We ran LDA on r²SCAN+rVV10 geometries on a free-standing (010) film of 6 cation layers cut from polar orthorhombic (Pca21) ZrO2 (polar axis c, with 1 × (O added as a peroxide) on each face per 27 Å² cell) (remark: not checked against measurements; the bare film is only metastable) and found that its energy change from the bare film (per O added as a peroxide, taking up O2, negative if favorable) is -0.023 eV.
We ran one-shot HSE06 on r²SCAN+rVV10 orbitals and geometries on a free-standing (010) film of 4 cation layers cut from polar orthorhombic (Pca21) Hf0.5Zr0.5O2 (polar axis c, Hf and Zr in alternate planes, with 2 × (O replaced by 2 F) on each face per 27 Å² cell) (remark: not checked against measurements; the bare film is only metastable; it may have no barrier to the lower form; only metastable) and found that its energy change from the bare film (per O replaced by 2 F, taking up HF and giving off H2O, negative if favorable) is -2.295 eV and its change in ionisation energy from the bare film (from the bulk band edge, mean of both faces) is 1.14 eV.